Computed values

Calculations on In3Mg (Pm-3m, No. 221) (at the r2SCAN equilibrium geometry) with DFT-r2SCAN yield a ρ₀ × λ, isotropic constant electron mean free path of 9.69 ×10⁻¹⁶ Ω m².
Calculations on D1a Ni4W (at the r2SCAN equilibrium geometry) with DFT-PBEsol yield a resistivity–mean free path product for transport along a, constant-λ approximation of 14.3 ×10⁻¹⁶ Ω m², a product of bulk resistivity and electron mean free path for current along c, with constant mean free path of 9.03 ×10⁻¹⁶ Ω m² and a ratio λ/⟨σ⟩ of mean free path to direction-averaged conductivity (constant λ) of 12.0 ×10⁻¹⁶ Ω m².
Calculations on In6Au4Rb (P-6m2, No. 187) (at the r2SCAN equilibrium geometry) with DFT-r2SCAN yield a resistivity–mean free path product for transport along a, constant-λ approximation of 22.1 ×10⁻¹⁶ Ω m², a product of bulk resistivity and electron mean free path for current along c, with constant mean free path of 12.4 ×10⁻¹⁶ Ω m² and a ratio λ/⟨σ⟩ of mean free path to direction-averaged conductivity (constant λ) of 17.5 ×10⁻¹⁶ Ω m².
With DFT-PBEsol, we obtain for LaAuGe (P63mc) (r2SCAN structure) a resistivity–mean free path product for transport along a, constant-λ approximation of 56.1 ×10⁻¹⁶ Ω m², a product of bulk resistivity and electron mean free path for current along c, with constant mean free path of 130 ×10⁻¹⁶ Ω m² and a ratio λ/⟨σ⟩ of mean free path to direction-averaged conductivity (constant λ) of 69.2 ×10⁻¹⁶ Ω m².
With r2SCAN+SOC, we obtain for Ga2PtLi (Fm-3m, No. 225) (remark: not checked against measurements) a ρ₀ × λ, isotropic constant electron mean free path of 11.8 ×10⁻¹⁶ Ω m².
With DFT-HSE06, we obtain for LuNiGe (Pnma) (r2SCAN structure, axes b < a < c) a resistivity–mean free path product for transport along a, constant-λ approximation of 18.0 ×10⁻¹⁶ Ω m², a b-axis ρ₀λ figure of merit in the constant-mean-free-path approximation of 10.7 ×10⁻¹⁶ Ω m², a product of bulk resistivity and electron mean free path for current along c, with constant mean free path of 24.0 ×10⁻¹⁶ Ω m² and a ratio λ/⟨σ⟩ of mean free path to direction-averaged conductivity (constant λ) of 15.8 ×10⁻¹⁶ Ω m².
Calculations on Sn2Lu (Cmcm, No. 63) (crystal structure from r2SCAN, cell edges c, a, b in order of increasing length) with DFT-PBEsol yield a resistivity–mean free path product for transport along a, constant-λ approximation of 15.8 ×10⁻¹⁶ Ω m², a b-axis ρ₀λ figure of merit in the constant-mean-free-path approximation of 18.9 ×10⁻¹⁶ Ω m², a product of bulk resistivity and electron mean free path for current along c, with constant mean free path of 11.4 ×10⁻¹⁶ Ω m² and a ratio λ/⟨σ⟩ of mean free path to direction-averaged conductivity (constant λ) of 14.7 ×10⁻¹⁶ Ω m².
Calculations on θ-Ga2Cu with LAK (remark: not checked against measurements) yield a resistivity–mean free path product for transport along a, constant-λ approximation of 9.17 ×10⁻¹⁶ Ω m², a product of bulk resistivity and electron mean free path for current along c, with constant mean free path of 14.7 ×10⁻¹⁶ Ω m² and a directionally averaged resistivity–mean free path product, constant-λ approximation of 10.5 ×10⁻¹⁶ Ω m².
With DFT-PBEsol, we obtain for Ir3LaGe2 (P6/mmm, No. 191) (at the r2SCAN equilibrium geometry) a resistivity–mean free path product for transport along a, constant-λ approximation of 39.8 ×10⁻¹⁶ Ω m², a product of bulk resistivity and electron mean free path for current along c, with constant mean free path of 7.39 ×10⁻¹⁶ Ω m² and a ratio λ/⟨σ⟩ of mean free path to direction-averaged conductivity (constant λ) of 16.2 ×10⁻¹⁶ Ω m².
Calculations on ReAl6 (Cmcm, No. 63) with TASK (remark: not checked against measurements) yield a resistivity–mean free path product for transport along a, constant-λ approximation of 52.6 ×10⁻¹⁶ Ω m², a b-axis ρ₀λ figure of merit in the constant-mean-free-path approximation of 26.6 ×10⁻¹⁶ Ω m², a product of bulk resistivity and electron mean free path for current along c, with constant mean free path of 21.7 ×10⁻¹⁶ Ω m² and a directionally averaged resistivity–mean free path product, constant-λ approximation of 29.2 ×10⁻¹⁶ Ω m².
Calculations on L12 Cu3Pd (at the r2SCAN equilibrium geometry) with DFT-r2SCAN yield a ρ₀ × λ, isotropic constant electron mean free path of 8.09 ×10⁻¹⁶ Ω m².
With DFT-HSE06, we obtain for Cu4CsS3 (P4/mmm, No. 123) (at the r2SCAN equilibrium geometry) a resistivity–mean free path product for transport along a, constant-λ approximation of 21.7 ×10⁻¹⁶ Ω m², a product of bulk resistivity and electron mean free path for current along c, with constant mean free path of 509 ×10⁻¹⁶ Ω m² and a ratio λ/⟨σ⟩ of mean free path to direction-averaged conductivity (constant λ) of 31.9 ×10⁻¹⁶ Ω m².